Relaxed structures from a DFT study of interstitial N at the threading edge (a-type) dislocation in AlN (P63mc)

They can include metastable forms and reference structures, such as a clean host or a free molecule. Learned potentials proposed many of the starting structures, and made any amorphous part.

The defect in the perfect supercell (Al336N337, charge +2, net moment 1 μB), relaxed in r2SCAN:
673
Lattice="17.088 -18.8346 0 20.1949 18.8346 0 0 0 9.9566" pbc="T T T"
Al 18.643 -14.32 0.004
Al 35.685 -0.928 0.008
Al 34.095 1.802 0.002
Al 1.492 -1.247 0.129
Al 3.417 1.999 0.08
Al 16.79 -16.906 0.172
N 15.53 -14.344 1.897
N 18.638 -14.341 1.897
N 21.757 -14.338 1.881
N 10.872 -11.658 1.889
N 13.977 -11.655 1.891
N 17.085 -11.655 1.894
N 20.197 -11.653 1.888
N 23.308 -11.649 1.884
N 9.319 -8.967 1.886
N 12.425 -8.966 1.886
N 15.532 -8.965 1.887
N 18.64 -8.964 1.886
N 21.749 -8.963 1.883
N 24.858 -8.962 1.882
N 7.765 -6.277 1.885
N 10.872 -6.276 1.884
N 13.979 -6.276 1.884
N 17.086 -6.275 1.883
N 20.193 -6.274 1.882
N 23.301 -6.274 1.882
N 26.409 -6.274 1.882
N 29.514 -6.277 1.884
N 6.21 -3.586 1.889
N 9.318 -3.585 1.885
N 12.426 -3.586 1.883
N 15.533 -3.585 1.882
N 18.639 -3.585 1.881
N 21.747 -3.584 1.881
N 24.853 -3.584 1.882
N 27.96 -3.585 1.884
N 31.065 -3.588 1.889
N 4.658 -0.896 1.889
N 7.766 -0.893 1.885
N 10.874 -0.895 1.882
N 13.98 -0.895 1.881
N 17.087 -0.895 1.88
N 20.193 -0.895 1.881
N 23.299 -0.894 1.881
N 26.405 -0.894 1.884
N 29.51 -0.895 1.888
N 32.615 -0.896 1.896
N 35.719 -0.899 1.904
N 3.102 1.802 1.899
N 6.22 1.802 1.879
N 9.326 1.798 1.882
N 12.43 1.796 1.881
N 15.535 1.795 1.88
N 18.641 1.795 1.88
N 21.747 1.795 1.881
N 24.852 1.796 1.883
N 27.957 1.797 1.886
N 31.061 1.797 1.892
N 34.167 1.795 1.899
N 7.773 4.492 1.883
N 10.878 4.488 1.881
N 13.983 4.485 1.88
N 17.088 4.484 1.881
N 20.194 4.484 1.881
N 23.301 4.485 1.882
N 26.407 4.486 1.885
N 29.513 4.487 1.888
N 32.62 4.486 1.896
N 9.325 7.181 1.882
N 12.429 7.177 1.881
N 15.534 7.173 1.881
N 18.641 7.173 1.882
N 21.748 7.174 1.883
N 24.854 7.175 1.884
N 27.961 7.176 1.886
N 10.875 9.869 1.882
N 13.98 9.865 1.883
N 17.086 9.86 1.884
N 20.194 9.862 1.885
N 23.3 9.864 1.886
N 26.407 9.865 1.885
N 18.637 12.547 1.889
N 15.531 12.553 1.886
N 21.745 12.552 1.89
N 24.853 12.554 1.888
N 17.082 15.242 1.894
N 20.187 15.237 1.894
N 23.298 15.244 1.889
N 17.058 -17.024 1.997
N 1.542 -0.914 1.958
Al 13.966 -15.237 2.493
Al 17.08 -15.188 2.526
Al 20.2 -15.192 2.49
Al 12.42 -12.548 2.482
Al 15.526 -12.534 2.488
Al 18.642 -12.526 2.485
Al 21.759 -12.527 2.479
Al 10.871 -9.861 2.477
Al 13.977 -9.854 2.478
Al 26.412 -9.857 2.472
Al 17.086 -9.849 2.479
Al 20.197 -9.847 2.476
Al 23.307 -9.848 2.473
Al 9.322 -7.175 2.475
Al 12.427 -7.17 2.474
Al 15.533 -7.166 2.474
Al 18.641 -7.164 2.474
Al 21.748 -7.163 2.472
Al 24.855 -7.166 2.472
Al 27.959 -7.172 2.472
Al 4.669 -4.499 2.482
Al 7.774 -4.489 2.476
Al 10.878 -4.484 2.473
Al 13.982 -4.48 2.472
Al 17.088 -4.478 2.471
Al 20.193 -4.477 2.471
Al 23.299 -4.478 2.471
Al 26.403 -4.48 2.473
Al 29.506 -4.486 2.475
Al 3.144 -1.823 2.506
Al 6.231 -1.801 2.48
Al 9.331 -1.795 2.474
Al 12.433 -1.793 2.471
Al 15.537 -1.791 2.47
Al 18.641 -1.79 2.47
Al 21.746 -1.79 2.471
Al 24.849 -1.791 2.472
Al 27.951 -1.793 2.475
Al 31.051 -1.799 2.481
Al 34.146 -1.809 2.49
Al 1.547 0.901 2.529
Al 4.7 0.884 2.484
Al 7.79 0.897 2.476
Al 10.887 0.898 2.472
Al 13.987 0.898 2.47
Al 17.09 0.898 2.47
Al 20.194 0.898 2.47
Al 23.298 0.898 2.471
Al 26.4 0.898 2.474
Al 29.5 0.897 2.479
Al 32.595 0.894 2.49
Al 35.672 0.874 2.534
Al 6.232 3.604 2.477
Al 9.334 3.594 2.473
Al 12.435 3.59 2.471
Al 15.538 3.587 2.47
Al 18.642 3.587 2.47
Al 21.747 3.587 2.471
Al 24.851 3.588 2.473
Al 27.954 3.589 2.476
Al 31.057 3.592 2.483
Al 7.778 6.292 2.473
Al 10.88 6.283 2.471
Al 13.983 6.277 2.471
Al 17.088 6.275 2.471
Al 20.194 6.274 2.472
Al 23.3 6.275 2.473
Al 26.405 6.278 2.474
Al 29.51 6.281 2.477
Al 12.427 8.97 2.472
Al 15.531 8.963 2.473
Al 18.638 8.961 2.474
Al 21.747 8.961 2.475
Al 24.855 8.964 2.475
Al 27.961 8.968 2.475
Al 17.077 11.646 2.477
Al 20.19 11.645 2.479
Al 23.302 11.648 2.478
Al 13.974 11.655 2.474
Al 26.412 11.653 2.476
Al 15.519 14.34 2.48
Al 18.621 14.326 2.486
Al 21.745 14.331 2.486
Al 20.14 17.004 2.52
N 13.983 -15.246 4.392
N 17.086 -15.222 4.406
N 20.202 -15.213 4.369
N 12.427 -12.555 4.381
N 15.533 -12.55 4.387
N 18.642 -12.547 4.384
N 21.753 -12.54 4.375
N 10.874 -9.864 4.376
N 13.98 -9.862 4.378
N 17.087 -9.86 4.378
N 20.195 -9.857 4.375
N 23.303 -9.855 4.372
N 26.408 -9.861 4.371
N 9.32 -7.174 4.374
N 12.426 -7.172 4.374
N 15.533 -7.172 4.374
N 18.64 -7.17 4.373
N 21.747 -7.169 4.371
N 24.854 -7.169 4.371
N 27.959 -7.173 4.372
N 4.661 -4.487 4.38
N 7.767 -4.483 4.375
N 10.873 -4.483 4.373
N 13.98 -4.482 4.372
N 17.087 -4.481 4.371
N 20.193 -4.48 4.37
N 23.3 -4.48 4.371
N 26.406 -4.481 4.372
N 29.511 -4.484 4.374
N 3.12 -1.806 4.387
N 6.214 -1.792 4.379
N 9.322 -1.793 4.373
N 12.428 -1.793 4.371
N 15.534 -1.792 4.37
N 18.64 -1.791 4.37
N 21.746 -1.791 4.37
N 24.852 -1.791 4.371
N 27.958 -1.792 4.374
N 31.063 -1.795 4.38
N 34.168 -1.798 4.388
N 4.687 0.893 4.365
N 7.777 0.898 4.373
N 10.879 0.898 4.37
N 13.983 0.897 4.369
N 17.088 0.898 4.369
N 20.194 0.898 4.37
N 23.3 0.899 4.371
N 26.405 0.899 4.373
N 29.51 0.898 4.378
N 32.615 0.897 4.388
N 35.707 0.887 4.412
N 6.218 3.594 4.374
N 9.324 3.591 4.371
N 12.429 3.588 4.37
N 15.535 3.588 4.369
N 18.641 3.588 4.37
N 21.748 3.589 4.371
N 24.854 3.589 4.372
N 27.961 3.589 4.376
N 31.068 3.589 4.382
N 7.77 6.285 4.372
N 10.875 6.281 4.37
N 13.98 6.278 4.37
N 17.087 6.278 4.37
N 20.194 6.278 4.371
N 23.301 6.279 4.372
N 26.408 6.279 4.374
N 29.515 6.28 4.377
N 12.426 8.97 4.371
N 15.531 8.967 4.372
N 18.639 8.967 4.373
N 21.748 8.968 4.374
N 24.855 8.969 4.374
N 27.962 8.97 4.375
N 13.976 11.658 4.373
N 17.082 11.655 4.375
N 20.192 11.657 4.378
N 23.301 11.659 4.377
N 26.409 11.659 4.375
N 15.527 14.347 4.378
N 18.632 14.342 4.383
N 21.747 14.349 4.385
N 20.172 17.024 4.398
N 1.563 0.9 4.468
Al 17.032 -17.006 4.944
Al 1.55 -0.968 4.936
Al 3.182 1.843 4.902
Al 15.516 -14.327 4.991
Al 18.645 -14.322 4.985
Al 21.774 -14.318 4.965
Al 10.868 -11.654 4.968
Al 13.972 -11.647 4.971
Al 17.085 -11.642 4.972
Al 20.2 -11.638 4.968
Al 23.315 -11.639 4.962
Al 9.319 -8.968 4.964
Al 12.424 -8.962 4.965
Al 15.531 -8.958 4.966
Al 18.641 -8.955 4.965
Al 21.751 -8.955 4.962
Al 24.86 -8.957 4.961
Al 7.769 -6.282 4.965
Al 10.875 -6.276 4.963
Al 13.98 -6.273 4.963
Al 17.087 -6.27 4.962
Al 20.194 -6.269 4.961
Al 23.301 -6.27 4.961
Al 26.407 -6.272 4.961
Al 29.511 -6.279 4.963
Al 6.221 -3.594 4.967
Al 9.326 -3.589 4.963
Al 12.43 -3.585 4.961
Al 15.535 -3.583 4.96
Al 18.641 -3.582 4.96
Al 21.746 -3.582 4.96
Al 24.851 -3.583 4.961
Al 27.955 -3.586 4.963
Al 31.057 -3.592 4.967
Al 4.677 -0.903 4.976
Al 7.78 -0.898 4.964
Al 10.882 -0.896 4.961
Al 13.985 -0.895 4.96
Al 17.089 -0.894 4.959
Al 20.193 -0.894 4.959
Al 23.298 -0.894 4.96
Al 26.401 -0.895 4.963
Al 29.503 -0.897 4.967
Al 32.603 -0.901 4.974
Al 35.702 -0.912 4.997
Al 6.249 1.806 4.963
Al 9.34 1.8 4.96
Al 12.437 1.796 4.959
Al 15.539 1.795 4.959
Al 18.642 1.795 4.959
Al 21.746 1.795 4.96
Al 24.849 1.795 4.962
Al 27.952 1.796 4.965
Al 31.051 1.797 4.971
Al 34.143 1.801 4.99
Al 7.785 4.498 4.962
Al 10.885 4.49 4.96
Al 13.986 4.485 4.959
Al 17.09 4.483 4.96
Al 20.194 4.483 4.96
Al 23.299 4.483 4.961
Al 26.403 4.485 4.963
Al 29.507 4.488 4.968
Al 32.61 4.493 4.974
Al 9.329 7.184 4.961
Al 12.432 7.177 4.96
Al 15.535 7.172 4.96
Al 18.64 7.17 4.961
Al 21.747 7.17 4.962
Al 24.853 7.172 4.963
Al 27.958 7.175 4.965
Al 10.876 9.87 4.961
Al 13.979 9.863 4.962
Al 17.084 9.856 4.963
Al 20.192 9.855 4.964
Al 23.301 9.857 4.965
Al 26.408 9.861 4.964
Al 15.526 12.548 4.965
Al 18.632 12.537 4.968
Al 21.746 12.539 4.969
Al 24.858 12.543 4.967
Al 17.072 15.234 4.973
Al 20.181 15.212 4.98
Al 23.308 15.22 4.98
N 1.547 -0.923 6.848
N 3.179 1.843 6.791
N 17.086 -17.039 6.862
N 15.538 -14.352 6.891
N 18.645 -14.35 6.887
N 21.767 -14.328 6.863
N 10.873 -11.658 6.867
N 13.98 -11.657 6.87
N 17.088 -11.656 6.871
N 20.196 -11.653 6.867
N 23.311 -11.645 6.86
N 9.319 -8.967 6.864
N 12.425 -8.967 6.865
N 15.533 -8.966 6.865
N 18.64 -8.964 6.864
N 21.749 -8.963 6.862
N 24.859 -8.961 6.86
N 7.765 -6.276 6.864
N 10.872 -6.276 6.863
N 13.979 -6.276 6.862
N 17.086 -6.275 6.861
N 20.193 -6.274 6.861
N 23.301 -6.273 6.86
N 26.409 -6.273 6.86
N 29.514 -6.277 6.862
N 6.211 -3.584 6.867
N 9.319 -3.586 6.863
N 12.426 -3.586 6.861
N 15.533 -3.586 6.86
N 18.639 -3.585 6.859
N 21.747 -3.584 6.859
N 24.853 -3.584 6.86
N 27.96 -3.585 6.862
N 31.065 -3.588 6.866
N 4.652 -0.889 6.88
N 7.766 -0.894 6.864
N 10.874 -0.895 6.861
N 13.98 -0.896 6.859
N 17.087 -0.895 6.859
N 20.193 -0.895 6.859
N 23.299 -0.894 6.86
N 26.405 -0.894 6.862
N 29.511 -0.895 6.866
N 32.617 -0.898 6.873
N 35.725 -0.9 6.894
Al 1.606 0.908 6.948
N 6.234 1.804 6.863
N 9.331 1.799 6.859
N 12.432 1.796 6.859
N 15.536 1.795 6.858
N 18.641 1.795 6.858
N 21.747 1.795 6.859
N 24.853 1.796 6.861
N 27.958 1.796 6.864
N 31.063 1.796 6.87
N 34.172 1.795 6.887
N 7.778 4.494 6.861
N 10.88 4.489 6.859
N 13.983 4.485 6.859
N 17.089 4.484 6.859
N 20.195 4.484 6.859
N 23.301 4.485 6.861
N 26.407 4.486 6.863
N 29.514 4.486 6.867
N 32.622 4.486 6.874
N 9.326 7.182 6.86
N 12.43 7.177 6.859
N 15.535 7.173 6.86
N 18.641 7.173 6.86
N 21.748 7.174 6.861
N 24.854 7.175 6.862
N 27.961 7.176 6.864
N 10.876 9.87 6.86
N 13.981 9.865 6.861
N 17.086 9.86 6.862
N 20.193 9.862 6.864
N 23.301 9.864 6.864
N 26.408 9.865 6.864
N 18.636 12.546 6.865
N 15.531 12.554 6.865
N 21.746 12.551 6.869
N 24.854 12.554 6.866
N 17.082 15.244 6.872
N 20.188 15.233 6.875
N 23.299 15.246 6.88
Al 20.222 -15.205 7.439
Al 21.762 -12.523 7.448
Al 26.412 -9.857 7.449
Al 23.308 -9.846 7.45
Al 24.856 -7.165 7.45
Al 17.088 -4.478 7.45
Al 20.193 -4.477 7.449
Al 23.299 -4.478 7.449
Al 12.433 -1.793 7.449
Al 15.537 -1.791 7.449
Al 18.641 -1.79 7.449
Al 21.746 -1.79 7.449
Al 4.701 0.906 7.434
Al 7.796 0.898 7.446
Al 10.889 0.898 7.449
Al 13.988 0.898 7.448
Al 17.09 0.898 7.448
Al 20.194 0.898 7.448
Al 23.298 0.899 7.45
Al 6.237 3.606 7.447
Al 9.336 3.594 7.449
Al 12.436 3.59 7.448
Al 15.538 3.587 7.448
Al 18.642 3.587 7.449
Al 21.747 3.587 7.449
Al 7.779 6.294 7.449
Al 10.881 6.284 7.449
Al 13.983 6.277 7.449
Al 17.088 6.275 7.449
Al 20.194 6.274 7.45
Al 12.427 8.97 7.45
Al 13.968 -15.239 7.468
Al 17.089 -15.239 7.469
Al 12.421 -12.549 7.459
Al 15.531 -12.539 7.46
Al 18.643 -12.533 7.462
Al 10.872 -9.862 7.455
Al 13.978 -9.856 7.455
Al 17.087 -9.851 7.456
Al 20.196 -9.847 7.453
Al 9.322 -7.175 7.453
Al 12.427 -7.17 7.452
Al 15.534 -7.167 7.452
Al 18.641 -7.164 7.451
Al 21.748 -7.163 7.45
Al 27.959 -7.172 7.45
Al 4.669 -4.497 7.454
Al 7.774 -4.488 7.453
Al 10.878 -4.484 7.451
Al 13.982 -4.481 7.45
Al 26.404 -4.48 7.451
Al 29.506 -4.486 7.453
Al 3.11 -1.805 7.46
Al 6.226 -1.799 7.457
Al 9.33 -1.796 7.451
Al 24.85 -1.791 7.45
Al 27.952 -1.793 7.453
Al 31.052 -1.798 7.458
Al 34.151 -1.807 7.467
Al 26.4 0.898 7.452
Al 29.501 0.897 7.456
Al 32.6 0.893 7.46
Al 35.712 0.893 7.46
Al 24.851 3.588 7.451
Al 27.955 3.589 7.454
Al 31.058 3.591 7.459
Al 23.3 6.275 7.451
Al 26.406 6.278 7.453
Al 29.511 6.281 7.455
Al 15.531 8.963 7.45
Al 18.638 8.961 7.452
Al 21.747 8.961 7.452
Al 24.855 8.964 7.453
Al 27.961 8.968 7.453
Al 17.077 11.646 7.453
Al 20.189 11.646 7.455
Al 23.303 11.648 7.455
Al 13.974 11.655 7.452
Al 26.412 11.653 7.453
Al 15.519 14.34 7.457
Al 18.622 14.327 7.455
Al 21.744 14.331 7.46
Al 20.173 17.012 7.455
N 1.993 1.065 9.017
N 21.761 -12.514 9.348
N 26.409 -9.86 9.349
N 23.306 -9.848 9.349
N 21.747 -7.167 9.35
N 24.855 -7.166 9.349
N 27.959 -7.173 9.35
N 13.98 -4.482 9.35
N 17.087 -4.481 9.349
N 20.193 -4.48 9.349
N 23.299 -4.48 9.349
N 26.405 -4.481 9.35
N 12.428 -1.793 9.349
N 15.534 -1.792 9.348
N 18.64 -1.791 9.348
N 21.746 -1.791 9.348
N 24.851 -1.791 9.35
N 7.795 0.893 9.347
N 10.884 0.896 9.348
N 13.985 0.897 9.348
N 17.089 0.898 9.347
N 20.194 0.899 9.348
N 23.299 0.899 9.349
N 9.327 3.59 9.35
N 12.43 3.588 9.348
N 15.535 3.588 9.348
N 18.641 3.588 9.348
N 21.748 3.589 9.349
N 10.875 6.281 9.349
N 13.98 6.277 9.348
N 17.087 6.277 9.349
N 20.194 6.278 9.35
N 12.425 8.969 9.349
N 15.529 8.964 9.35
N 17.084 -15.254 9.385
N 13.98 -15.246 9.372
N 20.234 -15.173 9.352
N 12.428 -12.553 9.359
N 15.534 -12.541 9.36
N 18.64 -12.549 9.362
N 10.874 -9.864 9.354
N 13.98 -9.859 9.355
N 17.088 -9.858 9.355
N 20.193 -9.854 9.353
N 9.321 -7.174 9.352
N 12.427 -7.172 9.352
N 15.533 -7.171 9.352
N 18.64 -7.168 9.351
N 4.67 -4.493 9.354
N 7.768 -4.483 9.353
N 10.874 -4.483 9.351
N 29.508 -4.485 9.352
N 3.09 -1.804 9.374
N 6.207 -1.791 9.357
N 9.322 -1.795 9.351
N 27.955 -1.793 9.352
N 31.056 -1.798 9.357
N 34.153 -1.805 9.366
N 4.716 0.907 9.351
N 26.403 0.899 9.351
N 29.504 0.896 9.355
N 32.594 0.889 9.36
N 35.676 0.886 9.372
N 6.224 3.6 9.353
N 24.854 3.589 9.351
N 27.96 3.589 9.354
N 31.067 3.588 9.36
N 7.771 6.288 9.35
N 23.302 6.279 9.351
N 26.409 6.279 9.352
N 29.516 6.28 9.355
N 18.639 8.966 9.351
N 21.748 8.967 9.352
N 24.856 8.969 9.352
N 27.963 8.969 9.353
N 17.075 11.646 9.353
N 13.974 11.657 9.351
N 20.19 11.654 9.356
N 23.302 11.657 9.355
N 26.411 11.657 9.353
N 15.52 14.343 9.356
N 18.608 14.317 9.355
N 21.743 14.342 9.365
N 20.134 16.962 9.362
N 1.096 0.63 9.689
Al 21.805 -14.269 9.943
Al 10.867 -11.653 9.946
Al 13.97 -11.642 9.949
Al 20.198 -11.633 9.945
Al 23.322 -11.626 9.942
Al 9.319 -8.968 9.943
Al 12.424 -8.961 9.943
Al 15.531 -8.957 9.944
Al 18.64 -8.952 9.943
Al 21.751 -8.952 9.94
Al 24.862 -8.953 9.939
Al 7.77 -6.282 9.942
Al 10.875 -6.276 9.941
Al 13.98 -6.272 9.941
Al 17.087 -6.269 9.94
Al 20.194 -6.268 9.939
Al 23.301 -6.269 9.939
Al 26.407 -6.272 9.939
Al 29.509 -6.28 9.941
Al 6.224 -3.595 9.946
Al 9.327 -3.59 9.942
Al 12.431 -3.586 9.939
Al 15.535 -3.583 9.939
Al 18.641 -3.582 9.938
Al 21.746 -3.582 9.938
Al 24.851 -3.583 9.939
Al 27.953 -3.586 9.941
Al 31.053 -3.594 9.945
Al 7.781 -0.901 9.942
Al 10.883 -0.897 9.939
Al 13.985 -0.895 9.938
Al 17.089 -0.894 9.937
Al 20.193 -0.894 9.938
Al 23.297 -0.894 9.939
Al 26.4 -0.895 9.941
Al 29.499 -0.898 9.945
Al 6.3 1.814 9.943
Al 9.352 1.8 9.94
Al 12.44 1.796 9.938
Al 15.539 1.795 9.937
Al 18.642 1.794 9.937
Al 21.746 1.795 9.938
Al 24.848 1.795 9.94
Al 27.948 1.796 9.944
Al 7.794 4.504 9.941
Al 10.887 4.491 9.938
Al 13.987 4.485 9.938
Al 17.09 4.483 9.938
Al 20.194 4.482 9.938
Al 23.299 4.483 9.94
Al 26.403 4.485 9.942
Al 29.505 4.488 9.946
Al 9.332 7.187 9.939
Al 12.432 7.177 9.938
Al 15.534 7.17 9.939
Al 18.64 7.169 9.939
Al 21.747 7.169 9.94
Al 24.853 7.172 9.941
Al 27.958 7.175 9.943
Al 10.876 9.87 9.939
Al 13.978 9.862 9.94
Al 17.081 9.851 9.942
Al 20.192 9.852 9.943
Al 23.301 9.855 9.943
Al 26.409 9.859 9.942
Al 15.523 12.545 9.943
Al 18.623 12.521 9.947
Al 21.746 12.53 9.949
Al 24.861 12.538 9.945
Al 23.321 15.193 9.948
Al 15.505 -14.304 9.955
Al 17.086 -11.637 9.951
Al 4.67 -0.905 9.953
Al 32.593 -0.907 9.953
Al 31.038 1.797 9.95
Al 32.604 4.496 9.954
Al 17.062 15.226 9.951
Al 20.149 15.157 9.952
